First-principles data

* ZrZn2Si (space group P4/mmm): r2SCAN spectral reflectance R(λ) at 450 nm 57 %, spectral reflectance R(λ) at 550 nm 51 %, spectral reflectance R(λ) at 633 nm 51 %, spectral reflectance R(λ) at 650 nm 50 %
* cubic NaDyPd6O8 (space group Pm-3): r2SCAN spectral reflectance R(λ) at 450 nm 34 %, spectral reflectance R(λ) at 550 nm 30 %, spectral reflectance R(λ) at 633 nm 46 %, spectral reflectance R(λ) at 650 nm 46 %
* tetragonal ZrVSn (space group I4/mmm): r2SCAN spectral reflectance R(λ) at 450 nm 50 %, spectral reflectance R(λ) at 550 nm 50 %, spectral reflectance R(λ) at 633 nm 52 %, spectral reflectance R(λ) at 650 nm 52 %
* La2Ni2InAl (space group Cm): r2SCAN spectral reflectance R(λ) at 450 nm 51 %, spectral reflectance R(λ) at 550 nm 51 %, spectral reflectance R(λ) at 633 nm 53 %, spectral reflectance R(λ) at 650 nm 54 %